First-principles data

compound & space group & case & method & remark & result & experiment \\
\hline
intermetallic LuNi$_2$CuZn$_2$ & Cmmm & - & r²SCAN & - & lowest principal value of ρ$_e$-ph at 300 K from the r2SCAN functional 6.88 μΩ-cm; ρ$_{max}$/ρ$_{min}$ over crystal directions in r2SCAN 1.96; phonon-limited resistivity at 77 K from the Ziman formula (r2SCAN) 1.71 μΩ-cm; phonon-limited (1/ρ)(dρ/dT) at T = 300 K from r2SCAN 0.356 % per K; r2SCAN Drude scattering time τ at 300 K 15.3 fs; plasma energy ħω_p (r2SCAN) 5.66 eV & - \\
intermetallic TiFeIrAl & F$\bar{4}$3m & - & r²SCAN & - & theoretical density 10.20 g/cm³; energy relative to the most stable decomposition products -61 meV per atom; cohesive energy E$_c$ 5.81 eV/atom & - \\
strontium yttrium nitride Sr$_2$YN$_2$ & Pmmn & - & r²SCAN & the magnetic order is undecided & largest atomic magnetic moment 0.02 Bohr magnetons; J$_s$ 0.03 T; unsigned degree of spin polarisation at E$_F$ 16 % & - \\
Y2Sc2Te3Se2S2 & P2/m & - & r²SCAN & - & theoretical density 4.46 g/cm³; energy relative to the most stable decomposition products 95 meV per atom; cohesive energy E$_c$ 4.82 eV/atom & - \\
yttrium iron oxide YFeO$_3$ & R3c & - & r2SCAN+U & - & d$_{33}$,max 21.7 pC/N; piezoelectric coefficient e$_{33}$ along the direction of its maximum 3.11 C/m2; maximum e$_{31}$,f 0.90 C/m2; hydrostatic charge constant (d$_h$) 16.9 pC/N; minimum principal piezoelectric strain coefficient for a field along the polar axis -2.4 pC/N; maximum shear-mode piezoelectric charge coefficient 17.5 pC/N & - \\
Hf$_3$B$_2$N$_2$ & R$\bar{3}$m & - & r²SCAN & - & B$_0$ 266 GPa & - \\
Al$_2$SiO$_5$ & P$\bar{1}$ & temperature: 600 & Boltzmann equation in PET-MAD, on a structure that the potential relaxed and DFT didn't & - & relative coherence contribution to the lattice thermal conductivity at 600 K (BTE, machine-learned potential) 14.50 %; MLIP-BTE ratio of four-phonon to total scattering for heat-conducting modes at T = 600 K 4.1 %; phonon mean free path at 50% cumulative lattice thermal conductivity at 600 K (BTE, machine-learning potential) 23.3 nm; 600 K lattice thermal conductivity (LTC) along a from the Peierls–Boltzmann equation using a machine-learned potential 9.10 W m⁻¹ K⁻¹; κ$_L$ along b at 600 K (BTE, MLIP) 10.24 W m⁻¹ K⁻¹; lattice contribution to the c-axis thermal conductivity at 600 K from Boltzmann transport theory with a machine learning potential (MLP) 10.20 W m⁻¹ K⁻¹ & - \\
Hg$_2$GeSe$_4$ & I$\bar{4}$ & carriers: holes & PBEsol, with HSE06's band energies & - & ρ$_{acoustic}$/ρ$_{total}$ for holes, to the nearest 5% 5 %; density of states effective mass m*$_d$ of holes from HSE06 bands 0.57 m_e & - \\
Sb$_6$Te$_2$Se & R$\bar{3}$m & - & r2SCAN+rVV10 & - & theoretical density 6.10 g/cm³; energy relative to the most stable decomposition products 18 meV per atom; cohesive energy E$_c$ 2.79 eV/atom; density of states at the Fermi energy 0.07 per eV per atom & - \\
sodium copper antimonide Na$_2$CuSb & Cmcm & - & r2SCAN+rVV10 & - & net magnetization 0.00 μB/atom & - \\
SbOF & P212121 & - & r2SCAN+D4 & - & B$_0$ 16 GPa & - \\
cesium rubidium gallium oxide CsRbGa$_2$O$_4$ & Pbca & - & r2SCAN+rVV10 & - & theoretical density 5.21 g/cm³; energy relative to the most stable decomposition products 2 meV per atom; cohesive energy E$_c$ 4.41 eV/atom & - \\
ZrO(SeO$_3$) & P2$_1$/m & - & r2SCAN+D4 & without LO-TO splitting & ω$_{max}$(Γ) 879 1/cm & - \\
silver beryllium telluride Ag$_2$Be$_7$Te$_8$ & P$\bar{4}$m2 & - & r2SCAN+rVV10 & - & E$_{form}$ -0.34 eV/atom & - \\
tetragonal MoO$_2$ & - & - & r2SCAN+U & - & theoretical density 6.13 g/cm³; energy relative to the most stable decomposition products -94 meV per atom; density of states at the Fermi energy 0.10 per eV per atom & MoO2 (monoclinic, P21/c): density = 6.44 g/cm³ \\
intermetallic V$_3$WRe & I4mm & - & r²SCAN & - & shear modulus 98 GPa; Young's modulus of elasticity 262 GPa & - \\
intermetallic Sc$_2$TcAl & Fm$\bar{3}$m & (3 1 1) surface plane & r2SCAN+rVV10 & - & WF 3.62 eV & - \\
YZrN2 & P63/mmc & - & r2SCAN+rVV10 & - & width of the hyperbolic energy window 0.01 eV; chroma 9; perceptual lightness L* 64; CIE a* -5; b* -7; lowest of the three principal plasma energies 1.78 eV & - \\
BiTe$_4$I & P3m1 & (10$\bar{1}$4) surface plane & r²SCAN & may be polar & E$_{surf}$ 0.25 J/m² & - \\
yttrium palladium antimonide Y$_3$Pd$_8$Sb$_4$ & Fm$\bar{3}$m & - & r²SCAN & - & shear modulus 32 GPa; Young's modulus of elasticity 89 GPa & - \\
intermetallic ZrTi & Pmma & - & GGA-PBEsol & - & average volume per atom 19.6 Å^3/atom & - \\
K$_2$SeS$_4$ & P4$_1$2$_1$2 & - & a learned potential, on a structure that the potential relaxed and DFT didn't & - & equilibrium volume V$_0$ from ML force field relaxation only (no DFT relaxation) 28.71 Å^3/atom; MLIP formation energy (MLIP-relaxed structure, no DFT relaxation) -0.682 eV/atom; machine-learned force field energy above the hull of competing phases (MLFF-optimised geometry, not optimised by DFT) 21 meV per atom & - \\
Li$_2$Tl$_{12}$TiNb$_6$O$_{24}$ & C2/m & - & r2SCAN with independent particles and HSE06's gap & - & Abbe's number 13.8; spread of the absorption onset energy E$_{onset}$ between polarisations 0.25 eV; IPA optical dielectric constant 4.44; photovoltaic efficiency limit for an absorber thickness of 500 nm 1.6 %; α(589 nm) 0.00 per μm & - \\
lithium thallium sulfide LiTlS & R$\bar{3}$m & - & HSE & - & computed smallest direct band-gap energy E$_g$,dir 2.31 eV & - \\